1. Fe2CoMn2Ni (P4mm), on the lattice of Fe2CoPt2Ni: r2SCAN meta-GGA magnetic moment per atom 2.64 μB per atom
2. Cu2Sb-type manganese aluminum germanide (P4/nmm): HSEsol density of states within about 0.2 eV of the Fermi energy 0.298 states/eV per atom, near-EF spin polarization -29.90 %, largest single-site spin moment (m_max) 3.703 μ_B [lab value: ordered moment = 1.7 μB (Cu2Sb type, for Mn, M(I) site)]
3. Pt₄Al₃Sn₅ (P4̄3m): r2SCAN-L E_f -0.56 eV per atom
4. ordered Sr₀.₅Ca₀.₅GeSe₂ (P2/m), +2.4% equibiaxial strain in (001): r2SCAN meta-GGA volume per atom 26.4 Å³ per atom
5. ZrAuZn₄ (P6/mmm), +1.6% equibiaxial strain in (112̄0): DFT (PBEsol) lowest zone-center optical phonon frequency (negative if imaginary) 64.76 cm⁻¹
6. Ge₂Si (Imm2): r2SCAN meta-GGA lowest zone-center optical phonon frequency (negative if imaginary) 94.87 cm⁻¹, κl,avg (300 K) 58.09 W/(m·K), κl,avg (300 K, no isotope scattering) 69.38 W/(m·K)
7. ordered In₀.₇₅Al₀.₂₅N (P4̄3m), -1% equibiaxial strain in (001): r2SCAN meta-GGA mass per unit volume 6.322 g/cm3, mean distance to the closest neighbouring atom 2.003 angstrom, shortest bond length from Al to its first coordination sphere 1.911 angstrom, first-shell Al bond distance (max.) 1.911 angstrom, lattice strain Δd/d0 of the (001) planes 1.228 %
8. RuPdZnGa (Pmmm): TPSS E_f -0.46 eV per atom
9. CdAlInO₄ (Imma): HSE06 hybrid DFT calculated energy gap 3.09 eV
10. Ga₂AlN₂Sb (Cm): PET-OMat-S (machine-learned potential) maximum zone-centre vibrational frequency of the computational cell 584.6 cm⁻¹
11. tetrapalladium sulfide (P4̄2₁c): HSE06 hybrid DFT calculated energy gap 0.00 eV
12. ordered Cs₀.₂₅Rb₀.₂₅K₀.₅CdAs (C2/m), under uniaxial strain of +1.2% in the [001] direction: HSE06 hybrid DFT calculated lowest direct band-gap energy E_dir 0.457 eV
13. ordered Ba₀.₅Sr₀.₅IrGe₃ (Amm2): HSE06 hybrid DFT density of states within about 0.4 eV of the Fermi energy 0.318 states/eV per atom, G_VRH 49.20 GPa, polycrystalline Young's modulus (Hill) 125.5 GPa, maximum zone-centre vibrational frequency of the computational cell 244.2 cm⁻¹, Hill-averaged Poisson ratio 0.276, polycrystalline longitudinal elastic wave velocity vl 4.346 km/s
14. SrPdCu2 (R-3m): r2SCAN meta-GGA (remark: doubtful) density of states within about 0.2 eV of the Fermi energy 0.366 states/eV per atom
15. 15R-zinc sulfide: r2SCAN meta-GGA calculated energy gap 2.76 eV [lab value: ZnS (zinc blende, F-43m): band gap = 3.68 eV (direct, bulk)]
16. silver indium telluride (I4̄2d): HISS+SOC calculated energy gap 1.12 eV [lab value: band gap = 0.99 eV (300 K, indirect, absorption)]
17. CaMgS2O8 (R-3): HSE06 hybrid DFT calculated energy gap 8.22 eV
18. BeTe (P4/nmm): AK13 calculated energy gap 2.15 eV [lab value: BeTe (F-43m): band gap = 2.8 eV (indirect)]
19. KNa2BiBr6 (R3): r2SCAN meta-GGA volume per atom 33.9 Å³ per atom
20. BaAlGaTe4 (P-42m): DFT (PBEsol) (remark: doubtful) mean clamped-ion dielectric constant 8.257, static refractive index n(0) averaged over directions 2.873
21. TiRuCuSn (I4̄m2): DFT (PBEsol) compression modulus 177 GPa
22. CaAl2Ge2O8 (P-3): r2SCAN meta-GGA volume per atom 13.7 Å³ per atom
23. In₄Sn₄Bi₃Sb (P4̄3m): r2SCAN meta-GGA (remark: doubtful) density of states within about 0.4 eV of the Fermi energy 0.452 states/eV per atom
24. Ba₂CuO₄ (I4/mmm), cell parameters taken from Ba₂AgO₄: DFT-LDA density of states within about 0.2 eV of the Fermi energy 0.745 states/eV per atom
25. Mo₂W₅ (R3̄m), cell parameters taken from Ti₂W₅: WC density of states within about 0.2 eV of the Fermi energy 0.500 states/eV per atom
26. ordered Ga₀.₇₅Al₀.₂₅P (P3m1): r2SCAN meta-GGA (remark: without LO-TO splitting) highest optical phonon frequency at Γ 451 cm⁻¹
27. SnSi₅ (P3m1), -1.5% equibiaxial strain in (0001): B3PW91 calculated energy gap 0.88 eV
28. IrAgCu₂Al₄ (Cmm2): DFT (PBEsol) volume per atom 13.9 Å³ per atom
29. CuAuSn (F-43m): SevenNet-0 (machine-learned potential) E_f -0.01 eV per atom
30. ordered Cd₀.₂₅Zn₀.₇₅Se₀.₅Te₀.₅ (Cm): Stillinger-Weber (force field) G_VRH 28.54 GPa, polycrystalline Young's modulus (Hill) 74.50 GPa, Hill-averaged Poisson ratio 0.305, polycrystalline longitudinal elastic wave velocity vl 4.264 km/s, aggregate shear-wave velocity VS 2.259 km/s, θD from elastic constants 251.2 K
31. Pd₃Co₂CuIn₆ (R3̄): DFT (PBEsol) (remark: without LO-TO splitting) highest optical phonon frequency at Γ 219 cm⁻¹
32. LaAgGa₂Al (I4̄m2): DFT (PBEsol) compression modulus 87 GPa